Calculated properties

formula	symmetry	system	functional	remark	result
triclinic Ge6S3SeTe2	P1	V_{S}[0] (5-fold site), 24-atom cell	MS0	-	theoretical largest energy gap near the Fermi level 0.241 eV; theoretical energy gap between occupied and unoccupied states 0.241 eV
cubic YbHg(110)	Pm-3m	13.0 Å film	DFT (PBEsol)	doubtful	mean density of states in a window of roughly ±0.2 eV centred on EF 1.987 states/eV per atom
monoclinic KAuCl2(100)	C2/m	12.2 Å film	r2SCAN meta-GGA	-	γ_surf 0.08 J/m2
orthorhombic FeSi2	-	Cu_{Si} (site 1 of 2), 1 in 16	r2SCAN meta-GGA	-	lattice constant a 9.830 Å; b 7.733 Å; c lattice constant 7.806 Å; mean dopant–neighbour distance over the 9 closest atoms 2.449 Å; change in cell volume per atom 1.186 %